DFT results

| formula | system | functional | remark | result |
|---|---|---|---|---|
| vacuum-separated HfO₂ (110) slab containing 6 cation planes and constructed from the tetragonal structure (space group P42/nmc) | indexing cell 3.6 Å × 3.6 Å × 5.2 Å, H₂O uptake of 2 per 26 Å² per side | r2SCAN+rVV10 | the same calculation in HSE06 missed its lab check; it may have no barrier to the lower form; sensitive to the arrangement of H; only metastable; the k-mesh can miss a band edge | mean bulk-based ionization potential (IP) of the top and bottom surfaces 5.95 eV |
| freestanding ZrO₂ membrane with (010) faces and 6 cation layers, derived from the monoclinic P21/c polymorph | with 4 adsorbed H₂O per face in a 27 Å² surface unit cell | one-shot HSE06 on r2SCAN+rVV10 orbitals and geometries | not checked against measurements; some molecules are loosely bound and turn easily; sensitive to the arrangement of H; the k-mesh can miss a band edge | ionisation energy (mean of both faces) 7.67 eV; electron affinity averaged over both surfaces 2.21 eV; computed VBM–CBM gap (counting any surface states) 5.46 eV |